First-principles data

According to rev-vdW-DF2, a single Rh dopant replacing a host atom 3.6 Å under the Cu(100) surface (remark: this method missed its lab check on pure metals) has a Rh-for-Cu substitution energy vs. solid rhodium and copper of 0.00 eV and an energy of segregation from the corresponding site 5.4 Å deep to this site (negative if favorable) of 0.01 eV.
At the r2SCAN with half a core hole level, an O atom (neighbours Ga at 1.83 Å (which has 4 O), Ga at 1.95 Å (5 O), Zn at 2.07 Å (4 O)) in amorphous Ga-Zn oxide (Ga:Zn = 5:1) (defect-free, quenched sample 3, 1 eV broadening, energy scale calibrated to ZnO's measured peak) (remark: such values missed their lab check; a learned potential made the glass) shows a X-ray absorption onset E_onset at the O K edge (0.25 Mb criterion) of 532.62 eV, an O K-edge absorption centroid position in the 528–548 eV window of 538.77 eV, a location of the 1st of 3 maxima in the O K-edge absorption cross-section of 534.7 eV, an O K-edge photoabsorption peak location (no. 2 of 3) of 538.1 eV and a photon energy at the 3rd of 3 O K-edge absorption maxima of 540.6 eV.
According to DFT-PBEsol, the band of the O-H stretch of OH bonded to Ir and Si (one mode per cell) at the reacting site after the step O-H* + Ir(EtCp)(cod) → O-Ir(cod)* + EtCpH (cod = 1,5-cyclooctadiene) on α-cristobalite SiO2(101) slab bearing 4.9 single silanols (≡Si-OH) per square nanometer of surface (supercell cross-section 1.6 nm²) (remark: another conformer than in r2SCAN+rVV10; the product may have lower forms) has an average length of the stretching bonds of 0.991 Å.
According to r2SCAN ΔSCF on r2SCAN+rVV10 geometries, a Ru atom (bonded to 4 O) of intact adsorbed RuO4 on bare Pt(111) slab (θ = 0.94 nm⁻²) (remark: its lab check passed, but had no case like this; its calibration, in a metal, may not carry over; less sure for a transition metal in a compound) has a Ru 3d5/2 binding energy (referenced to the Fermi level, calibrated to one measured line) of 282.82 eV.
At the DFT (r2SCAN) level, an O atom (bonded to 2 Ga and 2 Zn; 2.77 Å from the defect) at an O vacancy (charge 0; the missing O was bonded to 2 Ga and 1 Zn; nearest metals Ga at 1.6 Å, Ga at 1.9 Å, Zn at 2.6 Å, Ga at 3.0 Å and Ga at 3.1 Å) in amorphous phase of In-Ga-Zn-O with 1:2:1 cation stoichiometry (remark: not checked against measurements; a learned potential made the glass; with the core hole its sign may differ) shows an initial-state oxygen 1s core-electron binding energy minus its mean value in the film without defects of 0.35 eV and an initial-state O 1s core-level binding energy shift relative to the same atom in the defect-free structure of 0.02 eV.
According to G0W0@ωB97X-D3(BJ)//ωB97X-D3(BJ), gaseous Ge(OH)(OiPr) (name: hydroxo(isopropoxo)germanium) has an E_B of occupied level 13 (numbered from the HOMO, degenerate levels grouped) of 18.0 eV and an E_B of occupied level 14 (numbered from the HOMO, degenerate levels grouped) of 19.5 eV.
According to r2SCAN-D4/SMD//B3LYP-D4, the reaction of the F⁻ anion with Sn(OH)3–OSn(OH)3 (model compound for SnO2) that cleaves the Sn–O linkage in water (microsolvated by 6 extra waters, 1 mol/L etchant, metal binds the entering ligand first) (remark: this method missed its lab check; includes the metal's uptake of water; the metal may hold too few waters; forms with a further bridge, which can be much lower, were left out) has a Gibbs free energy of the first transition state (Sn-F bond formation) relative to the separated reactants at 25 °C of -96.6 kJ/mol, a G(intermediate) − G(separated reactants) at 25 °C (bond intact, new non-aqua ligand on the metal) of -156.3 kJ/mol and a product-complex free energy at 25 °C, referenced to the free reactants of -143.1 kJ/mol.
At the DD-r2SCAN + one-dimensional multiphonon theory with HSE06 coupling level, a Tc substitutional on Si in β-silicon nitride (P63/m) (total spin moment of 1 μB in the -2 charge state and 0 μB in the -3 charge state, with a metastable structure in the -3 charge state) (remark: one charge is never the lowest (negative U); a lower electronic state was found; the repulsion is overstated; such values missed their lab check badly, and real capture can be far faster) shows an electron capture cross-section σ_n at room temperature via direct multiphonon emission, defect charge q = -2 before capture of 8.6e-20 cm².